crystal, system, theory, remark, result
CHNH2 on (010)-oriented NiSi with a mixed Ni/Si terminating layer (crystal axes chosen so that b < a < c), -, rev-vdW-DF2, this method missed its lab check, "formation energy E_f with respect to gaseous CH4, NH3 and H2 0.41 eV"
interstitially incorporated N2 molecule in amorphous indium-gallium oxide (In:Ga molar ratio of 1:1), "at a site beside a void where it rests at charge 0 as an N2 molecule, with N bonded to In at 2.44 Å, and N bonded to In at 2.47 Å, Fermi level at the conduction band minimum, against N2 gas", HSE06 (relaxed in HSE06), a learned potential made the glass; not checked against measurements; without dispersion; one site in one model; includes a lasting rearrangement of the glass, formation energy of the defect in the 0 charge state 2.30 eV